Formula; Symmetry; System; Theory; Remark; Result
MgAl₂H₈ (magnesium aluminum hydride); -; 2D sheet, +1% biaxial strain in its plane; PBEsol; -; "E_strain 0.170 meV atom⁻¹; mean normal membrane stress (tension positive) 0.256 N/m"
TiNbCo4; F-43m; -1.5% biaxial strain in the (001) plane; SevenNet-l3i5 (machine-learned potential); -; "E_strain 3.987 meV atom⁻¹; avg. in-plane stress (+ = tension) -3.420 GPa"
trigonal GaAl₂As₃ (gallium aluminum arsenide); P3m1, no. 156; +2.4% biaxial strain in the (0001) plane; WC; -; "E_strain 12.61 meV atom⁻¹; avg. in-plane stress (+ = tension) 3.470 GPa"
monoclinic Ag₃PO₄; C2/c, no. 15; -2% biaxial strain in the (010) plane; PET-OMat-S (machine-learned potential); -; "E_strain 2.689 meV atom⁻¹; avg. in-plane stress (+ = tension) -1.506 GPa"
Sc2InN3; P-3m1; -2.4% biaxial strain in the (0001) plane; PBE; -; "E_strain 20.65 meV atom⁻¹; avg. in-plane stress (+ = tension) -11.56 GPa"
rock-salt PbSe; Fm-3m, no. 225; +2% biaxial strain in the (001) plane, other dimensions held; revTPSS; -; "E_strain 9.661 meV atom⁻¹; avg. in-plane stress (+ = tension) 2.526 GPa"
stannite-type Cu₂HgGeS₄; -; +1.5% biaxial strain in the (001) plane; SevenNet-0+D3(BJ) (machine-learned potential); -; "E_strain 1.719 meV atom⁻¹; avg. in-plane stress (+ = tension) 0.934 GPa"
orthorhombic TiSi₂O₆; C222, no. 21; -1% biaxial strain in the (001) plane; rigid-ion Morse (force field); -; "E_strain 1.156 meV atom⁻¹; avg. in-plane stress (+ = tension) -1.195 GPa"
hexagonal HfRhGe (hafnium rhodium germanide); P-62m, no. 189; -3% biaxial strain in the (0001) plane; PET-OMat-S (machine-learned potential); -; "E_strain 19.44 meV atom⁻¹; avg. in-plane stress (+ = tension) -6.135 GPa"
TiSiC2; P63mc; -3% uniaxial strain along [0001]; PBE; -; "E_strain 10.71 meV atom⁻¹; uniaxial stress σ (positive in tension) -9.423 GPa"
trigonal Al₂NP; P3m1, no. 156; -1% biaxial strain in the (0001) plane; PBEsol; -; "E_strain 2.237 meV atom⁻¹; avg. in-plane stress (+ = tension) -2.354 GPa"
monoclinic ordered Sn₀.₅Ge₀.₅Te; C2/m, no. 12; +1.5% biaxial strain in the (100) plane; r2SCAN; -; "E_strain 2.552 meV atom⁻¹; avg. in-plane stress (+ = tension) 0.887 GPa"
SnGeSi2O8; P1; +3% biaxial strain in the (001) plane, other dimensions held; r2SCAN; -; "E_strain 8.186 meV atom⁻¹; avg. in-plane stress (+ = tension) 3.108 GPa"
rock-salt ScN; -; -3.6% uniaxial strain along [110]; PET-OMat-S (machine-learned potential); -; "E_strain 18.62 meV atom⁻¹; uniaxial stress σ (positive in tension) -14.68 GPa"
tetragonal intermetallic MnCoPd₃Ni₃; P-4m2, no. 115; -1% uniaxial strain along [001]; SevenNet-l3i5 (machine-learned potential); -; "E_strain 0.453 meV atom⁻¹; uniaxial stress σ (positive in tension) -1.088 GPa"
tetragonal PbGeC₂; P-4m2, no. 115; +2% uniaxial strain along [110], other dimensions held; PBEsol; -; "E_strain 3.859 meV atom⁻¹; uniaxial stress σ (positive in tension) 4.294 GPa"
monoclinic ordered Sc₀.₅In₀.₅N; C2/m, no. 12; +1.5% shear strain between [001] and [010]; SevenNet-0 (machine-learned potential); -; "E_strain 0.754 meV atom⁻¹; shear stress 1.314 GPa"
tetradymite-type Sb₂SeTe₂; R-3m, no. 166; +0.75% uniaxial strain along [11-20]; PBE+D3(BJ); -; "E_strain 0.288 meV atom⁻¹; uniaxial stress σ (positive in tension) 0.424 GPa"
BaPbHf2O6; P4/mmm; -0.8% biaxial strain in the (001) plane; SevenNet-0 (machine-learned potential); -; "E_strain 2.058 meV atom⁻¹; avg. in-plane stress (+ = tension) -2.878 GPa"
orthorhombic PbSiGe₂; Pmm2, no. 25; +4.5% uniaxial strain along [100], other dimensions held; PBE; -; "E_strain 14.10 meV atom⁻¹; uniaxial stress σ (positive in tension) 3.529 GPa"
trigonal Al₆P₅As; P3m1, no. 156; +2% biaxial strain in the (0001) plane; PBEsol; -; "E_strain 9.051 meV atom⁻¹; avg. in-plane stress (+ = tension) 3.445 GPa"
monoclinic Na₂TiO₃ (sodium titanium oxide); C2/c, no. 15; -0.5% uniaxial strain along [001]; PET-OMAD-S (machine-learned potential); -; "E_strain 0.149 meV atom⁻¹; uniaxial stress σ (positive in tension) -0.852 GPa"
Ge2TeSe; Pmc21; -2.4% uniaxial strain along [100]; rev-vdW-DF2; doubtful; E_strain 2.117 meV atom⁻¹
rhombohedral GeSnBr₂I₂; R3m, no. 160; -1.2% uniaxial strain along [1-100]; rev-vdW-DF2; -; "E_strain 0.458 meV atom⁻¹; uniaxial stress σ (positive in tension) -0.329 GPa"
6H-CdI2; P-3m1; -1.5% biaxial strain in the (0001) plane; PET-OMAD-S+D3(BJ) (machine-learned potential); -; "E_strain 2.349 meV atom⁻¹; avg. in-plane stress (+ = tension) -0.806 GPa"
Ni3IrGe2Si2; I4mm; -2% uniaxial strain along [110]; CHGNet 0.3.0 (machine-learned potential); -; "E_strain -0.198 meV atom⁻¹; uniaxial stress σ (positive in tension) 0.228 GPa"
hexagonal Na3Sb; P63/mmc; -2.4% biaxial strain in the (11-20) plane; PBEsol; -; "E_strain 6.734 meV atom⁻¹; avg. in-plane stress (+ = tension) -1.300 GPa"
wurtzite Si₀.₅Ge₀.₅; P6₃mc, no. 186; +2.4% biaxial strain in the (11-20) plane; GFN1-xTB (tight binding); -; "E_strain 12.05 meV atom⁻¹; avg. in-plane stress (+ = tension) 3.350 GPa"
monoclinic Cr₂GaAs (chromium gallium arsenide); P2₁, no. 4; +4.5% shear strain between [100] and [010]; PET-OMat-S (machine-learned potential); -; "E_strain 7.195 meV atom⁻¹; shear stress 3.522 GPa"
tetragonal KInClBr; P4mm, no. 99; +2% biaxial strain in the (100) plane; PBEsol; -; "E_strain 2.698 meV atom⁻¹; avg. in-plane stress (+ = tension) 0.947 GPa"
SnSi5; P3m1; +1% biaxial strain in the (0001) plane; GFN1-xTB (tight binding); -; "E_strain 2.122 meV atom⁻¹; avg. in-plane stress (+ = tension) 1.453 GPa"
monoclinic BiSb₃Se₂Te₄; Cm, no. 8; +2.25% uniaxial strain along [010], other dimensions held; PET-MAD-S 1.6+D3(BJ) (machine-learned potential); -; "E_strain 3.212 meV atom⁻¹; uniaxial stress σ (positive in tension) 1.416 GPa"